According to HSE06 on r²SCAN geometries, an O atom (bonded to 1 In and 3 Zn; 2.67 Å from the defect) at an O vacancy holding one H (charge -1; as H on metal; the missing O was bonded to 1 In and 3 Zn; nearest metals Zn at 1.7 Å, Zn at 1.9 Å, In at 2.1 Å, Zn at 2.6 Å and Zn at 2.9 Å) in amorphous In-Zn oxide (In:Zn = 1:5) (remark: such values missed their lab check; a learned potential made the glass; it may ionize in a larger cell; metals trap two of the electrons, and in HSE06 such forms are almost never as stable as charge +1) has a ¹⁷O quadrupolar coupling constant C_Q of -3.20 MHz. At the LAK on r²SCAN geometries level, an O atom (of a hydroxyl; neighbours Ga at 1.92 Å (which has 5 O), Ga at 1.94 Å (4 O); H at 0.988 Å; 0.99 Å from the defect) at an O vacancy holding two H (charge +2; as one H on metal and a hydroxyl; the missing O was bonded to 3 Ga; nearest metals Ga at 1.9 Å, Ga at 2.0 Å, Ga at 2.1 Å, Zn at 3.0 Å and Ga at 3.1 Å) in gallium zinc oxide (amorphous, 5 Ga per 1 Zn) (remark: such values missed their lab check; a learned potential made the glass) shows a ¹⁷O quadrupolar coupling constant C_Q of 6.70 MHz and a quadrupole asymmetry parameter η of 0.59. According to HSE06 on r²SCAN geometries, an O atom (bonded to 3 Ga; 3.10 Å from the defect) at an O vacancy (charge +2; the missing O was bonded to 3 Ga; nearest metals Ga at 2.2 Å, Ga at 2.5 Å, Ga at 2.5 Å, Ga at 3.0 Å and Ga at 3.6 Å) in a-Ga2O3 (remark: such values missed their lab check; a learned potential made the glass) has a ¹⁷O quadrupolar coupling constant C_Q of 4.81 MHz. At the HSE06 on r²SCAN geometries level, an O atom (bonded to 2 In and 1 Ga; 2.96 Å from the defect) at interstitial H (charge -1; as a hydroxyl; nearest metals Ga at 2.4 Å, Ga at 2.4 Å, Ga at 2.5 Å, Ga at 2.7 Å and In at 2.9 Å) in amorphous In-Ga oxide (In:Ga = 1:2) (remark: such values missed their lab check; a learned potential made the glass; metals trap two of the electrons, and in HSE06 such forms are almost never as stable as charge +1; includes a lasting rearrangement of the glass) shows a ¹⁷O quadrupolar coupling constant C_Q of 5.86 MHz. At the r²SCAN with semicore states level, an O atom (bonded to 3 In and 1 Zn at 1.94 to 2.35 Å) (the lower in coupling of 2 such) in indium zinc oxide (amorphous, 2 In per 1 Zn) (quenched, defect-free, sample ID 3) (remark: such values missed their lab check; a learned potential made the glass) shows a ¹⁷O quadrupolar coupling constant C_Q of 0.56 MHz. According to LAK on r²SCAN geometries, an O atom (bonded to 1 In and 2 Ga; 2.14 Å from the defect) at interstitial H (charge -1; as a hydroxyl; nearest metals Ga at 2.2 Å, Ga at 2.3 Å, Ga at 2.3 Å, Ga at 2.6 Å and Ga at 2.7 Å) in amorphous In-Ga oxide (In:Ga = 1:5) (remark: such values missed their lab check; a learned potential made the glass; metals trap two of the electrons, and in HSE06 such forms are almost never as stable as charge +1; includes a lasting rearrangement of the glass) has a ¹⁷O quadrupolar coupling constant C_Q of 5.94 MHz. At the LAK on r²SCAN geometries level, an O atom (bonded to 2 Ga; 1.65 Å from the defect) at interstitial H (charge +1; as a hydroxyl; nearest metals Zn at 2.3 Å, Ga at 2.4 Å, Zn at 2.5 Å, Ga at 2.7 Å and Ga at 3.2 Å) in gallium zinc oxide (amorphous, 2 Ga per 1 Zn) (remark: such values missed their lab check; a learned potential made the glass; includes a lasting rearrangement of the glass) shows a ¹⁷O quadrupolar coupling constant C_Q of -3.92 MHz. According to HSE06 on r²SCAN geometries, an O atom (bonded to 1 In and 3 Zn; 3.80 Å from the defect) at interstitial H (charge +1; as a hydroxyl; nearest metals Zn at 2.4 Å, Zn at 2.5 Å, Zn at 2.6 Å, In at 2.7 Å and Zn at 3.0 Å) in indium zinc oxide (amorphous, 1 In per 2 Zn) (remark: such values missed their lab check; a learned potential made the glass) has a ¹⁷O quadrupolar coupling constant C_Q of 2.48 MHz. According to HSE06 on r²SCAN geometries, an O atom (bonded to 1 In, 1 Ga and 1 Zn; 3.37 Å from the defect) at an O vacancy holding one H (charge -1; as H on metal; the missing O was bonded to 1 In, 1 Ga and 1 Zn; nearest metals Ga at 1.5 Å, Zn at 1.7 Å, In at 2.3 Å, Zn at 3.0 Å and Zn at 3.3 Å) in low-density a-InGaZnO4 (ρ = 5.24 g/cm³) (remark: such values missed their lab check; a learned potential made the glass; it may ionize in a larger cell; metals trap two of the electrons, and in HSE06 such forms are almost never as stable as charge +1) has a ¹⁷O quadrupolar coupling constant C_Q of 5.04 MHz. According to LAK on r²SCAN geometries, an O atom (bonded to 2 Ga and 1 Zn; 3.07 Å from the defect) at interstitial H (charge -1; as a hydroxyl; nearest metals Zn at 2.3 Å, Ga at 2.3 Å, In at 2.5 Å, Ga at 2.8 Å and Ga at 3.0 Å) in amorphous phase of In-Ga-Zn-O with 1:4:1 cation stoichiometry (remark: such values missed their lab check; a learned potential made the glass; metals trap two of the electrons, and in HSE06 such forms are almost never as stable as charge +1) has a ¹⁷O quadrupolar coupling constant C_Q of 5.82 MHz. At the LAK on r²SCAN geometries level, an O atom (bonded to 2 Ga and 1 Zn; 3.87 Å from the defect) at an O vacancy with one H 3.5 Å away (charge -1; as H on metal; the missing O was bonded to 1 In and 2 Ga; the metals nearest to the vacant site are In at 1.5 Å, Ga at 1.7 Å, In at 2.6 Å, Ga at 2.9 Å and Ga at 3.2 Å) in amorphous phase of In-Ga-Zn-O with 1:2:1 cation stoichiometry (remark: such values missed their lab check; a learned potential made the glass; metals trap two of the electrons, and in HSE06 such forms are almost never as stable as charge +1) shows a ¹⁷O quadrupolar coupling constant C_Q of 4.85 MHz. According to HSE06 on r²SCAN geometries, an O atom (bonded to 2 In and 1 Ga; 3.58 Å from the defect) at an O vacancy (charge +2; the missing O was bonded to 2 In and 1 Ga; nearest metals Ga at 2.0 Å, In at 2.3 Å, In at 2.6 Å, Ga at 2.9 Å and Ga at 3.7 Å) in indium gallium oxide (amorphous, 2 In per 1 Ga) (remark: such values missed their lab check; a learned potential made the glass) has a ¹⁷O quadrupolar coupling constant C_Q of 4.13 MHz.